| Compound | Symmetry | Functional | Result |
|---|---|---|---|
| τ-Co₂₁Hf₂B₆ | - | r2SCAN | 5d-projected electron count per Hf site in the occupied bands 3.2; band center ε_5d − EF of occupied Hf states -3.02 eV; 3d-projected electron count per Co site in the occupied bands 7.8; band center ε_3d − EF of occupied Co states -2.57 eV; 2p-projected electron count per B site in the occupied bands 2.9; band center ε_2p − EF of occupied B states -4.60 eV |
| C28H38Cl2Cu2N2P2PtS2 | P-1 | r²SCAN+rVV10 | 2p-projected electron count per N site in the occupied bands 3.5; centre of gravity of the occupied N 2p states with respect to the top of the valence band -4.26 eV; 1s-projected electron count per H site in the occupied bands 0.6; centre of gravity of the occupied H 1s states with respect to the top of the valence band -6.05 eV; 5d-projected electron count per Pt site in the occupied bands 8.7; centre of gravity of the occupied Pt 5d states with respect to the top of the valence band -2.90 eV |
| Al₈Fe₄Ca | #139 | r2SCAN | 3d-projected electron count per Fe site in the occupied bands 6.9; band center ε_3d − EF of occupied Fe states -2.36 eV; 3p-projected electron count per Al site in the occupied bands 2.4; band center ε_3p − EF of occupied Al states -3.71 eV |
| SrCu4Sn12 | Im-3 | r2SCAN | 3d-projected electron count per Cu site in the occupied bands 9.7; band center ε_3d − EF of occupied Cu states -3.76 eV; 5s-projected electron count per Sn site in the occupied bands 1.6; band center ε_5s − EF of occupied Sn states -7.03 eV; 5p-projected electron count per Sn site in the occupied bands 2.6; band center ε_5p − EF of occupied Sn states -2.92 eV |
| SmH2Br | R-3m | r²SCAN+rVV10 | 5d-projected electron count per Sm site in the occupied bands 1.9; centre of gravity of the occupied Sm 5d states with respect to the top of the valence band -3.53 eV; 1s-projected electron count per H site in the occupied bands 1.2; centre of gravity of the occupied H 1s states with respect to the top of the valence band -3.56 eV; 4p-projected electron count per Br site in the occupied bands 5.3; centre of gravity of the occupied Br 4p states with respect to the top of the valence band -3.31 eV |
| GaIr₂Sc₆ | #71 | r2SCAN | 3d-projected electron count per Sc site in the occupied bands 1.8; band center ε_3d − EF of occupied Sc states -1.75 eV; 5d-projected electron count per Ir site in the occupied bands 8.1; band center ε_5d − EF of occupied Ir states -3.14 eV; 4s-projected electron count per Ga site in the occupied bands 1.3; band center ε_4s − EF of occupied Ga states -6.37 eV |
| PtLaCa₂O₆ | #14 | r2SCAN | 5d-projected electron count per La site in the occupied bands 1.3; band center ε_5d − EF of occupied La states -3.03 eV; 4f-projected electron count per La site in the occupied bands 0.3; band center ε_4f − EF of occupied La states -1.89 eV; 5d-projected electron count per Pt site in the occupied bands 7.3; band center ε_5d − EF of occupied Pt states -4.26 eV |
| Pd₂Sr₃Ge₃ | #63 | r2SCAN | 4d-projected electron count per Pd site in the occupied bands 9.4; band center ε_4d − EF of occupied Pd states -3.23 eV; 4s-projected electron count per Ge site in the occupied bands 1.7; band center ε_4s − EF of occupied Ge states -8.16 eV; 4p-projected electron count per Ge site in the occupied bands 3.4; band center ε_4p − EF of occupied Ge states -1.97 eV |